{"formula": "Ga3 In2 N6 Y1", "sg": "#156", "case": "+1.5% biaxial strain in the (0001) plane", "xc": "PET-MAD-S 1.6+D3(BJ) (machine-learned potential)", "energy relative to the unstrained structure [meV/atom]": 5.083, "average in-plane stress (tensile positive) [GPa]": 3.853}